{"compound": "BiSb3Ge2O10", "space_group": "P1", "method": "GGA-PBEsol", "polycrystalline shear wave velocity [km s⁻¹]": 2.277, "Debye temperature (elastic) [K]": 310.2}
{"compound": "SnWS2Se2", "space_group": "P-3m1", "system": "lattice parameters set to VSnS2Se2 values", "method": "r2SCAN+rVV10", "remark": "without LO-TO splitting", "highest phonon wavenumber at q = 0 (without LO–TO splitting) [cm⁻¹]": 371}
{"compound": "Ca3Ti2O7", "space_group": "I4/mmm", "method": "rigid-ion Morse (force field)", "V/N [Å^3/atom]": 12.0}
{"compound": "YLiCs2I6", "space_group": "Fm-3m", "method": "HSE", "V/N [Å^3/atom]": 43.6}
{"compound": "Cu2MoTi3", "space_group": "P4/mmm", "method": "SG4", "V/N [Å^3/atom]": 14.6}
{"compound": "BiSc2SbO8", "space_group": "Cmmm", "method": "r²SCAN", "remark": "without LO-TO splitting", "highest phonon wavenumber at q = 0 (without LO–TO splitting) [cm⁻¹]": 744}
{"compound": "ZrBi2PbO6", "space_group": "R3", "method": "GGA-PBEsol", "harmonic mean of the directional hole effective masses [m₀]": 0.955, "Voigt–Reuss–Hill shear modulus [GPa]": 14.54, "Young's modulus (Voigt–Reuss–Hill average) [GPa]": 41.18, "elastic constant C11 [GPa]": 147.5, "elastic constant C12 [GPa]": 126.8}
{"compound": "BaCu2GeS3Se", "space_group": "P1", "system": "+2% biaxial strain in the (100) plane", "method": "GGA-PBEsol", "remark": "without LO-TO splitting", "highest phonon wavenumber at q = 0 (without LO–TO splitting) [cm⁻¹]": 377}
{"compound": "ilmenite-type TiZnO3", "space_group": "R-3", "system": "+0.75% uniaxial deformation along [0001]", "method": "HSE", "theoretical bandgap energy [eV]": 4.77, "measured": "unstrained TiZnO3 (R-3): band gap = 3.1 eV"}
{"compound": "GaCaGeH", "space_group": "P3m1", "system": "lattice parameters set to CaAlGeH values", "method": "r2SCAN+D3(BJ)", "theoretical smallest direct gap [eV]": 1.200}
{"compound": "Co7Ge", "space_group": "Fm-3m", "method": "HSE", "E_form [eV/atom]": -0.19}
{"compound": "Rb3CO3F", "space_group": "P63/m", "method": "r²SCAN", "remark": "doubtful", "harmonic mean of the directional hole effective masses [m₀]": 4.873}
{"compound": "Mn2NbHf", "space_group": "P4/mmm", "method": "r²SCAN", "V/N [Å^3/atom]": 14.9}
{"compound": "Sn2Pb3SeTe4", "space_group": "I4mm", "system": "+1.2% uniaxial deformation along [100]", "method": "LDA", "V/N [Å^3/atom]": 30.6}
{"compound": "ordered CdS0.4Te0.6", "space_group": "Imm2", "method": "PET-OMat-S+D3(BJ) (machine-learned potential)", "Voigt–Reuss–Hill shear modulus [GPa]": 13.68, "Young's modulus (Voigt–Reuss–Hill average) [GPa]": 37.28, "ν (Hill average)": 0.363, "polycrystalline longitudinal elastic wave velocity vl [km s⁻¹]": 3.399, "polycrystalline shear wave velocity [km s⁻¹]": 1.577, "Debye temperature (elastic) [K]": 169.3}
{"compound": "Au3Rh", "space_group": "Pm-3m", "method": "PET-OMat-S (machine-learned potential)", "polycrystalline longitudinal elastic wave velocity vl [km s⁻¹]": 3.278, "polycrystalline shear wave velocity [km s⁻¹]": 1.139, "Debye temperature (elastic) [K]": 150.2}
{"compound": "Cu2CaSiTe4", "space_group": "I-42m", "method": "HSE", "V/N [Å^3/atom]": 29.8}
{"compound": "2H-Au", "system": "+0.5% uniaxial deformation along [11-20]", "method": "GGA-PBEsol", "lowest zone-center optical phonon frequency (negative if imaginary) [cm⁻¹]": 38.59}
{"compound": "YRbSe2", "space_group": "R3m", "method": "SCAN0", "theoretical bandgap energy [eV]": 3.94}
{"compound": "ordered Sn0.75Si0.25O2", "space_group": "Immm", "method": "PBEsol+D3(BJ)", "harmonic mean of the directional hole effective masses [m₀]": 1.379}
{"compound": "Zn2HgCd3Te6", "space_group": "P3m1", "system": "1.5 GPa", "method": "GGA-PBEsol", "V/N [Å^3/atom]": 31.1}
{"compound": "ordered MgMnSi0.75Ge0.25", "space_group": "I4mm", "method": "r²SCAN", "remark": "not the ground state", "V/N [Å^3/atom]": 15.9}
{"compound": "Al2Pt5Y", "space_group": "I4/mmm", "method": "PET-OMat-S (machine-learned potential)", "remark": "without LO-TO splitting", "highest phonon wavenumber at q = 0 (without LO–TO splitting) [cm⁻¹]": 338}
{"compound": "VTa2W3", "space_group": "P4/mmm", "method": "GGA-PBEsol", "remark": "without LO-TO splitting", "highest phonon wavenumber at q = 0 (without LO–TO splitting) [cm⁻¹]": 300}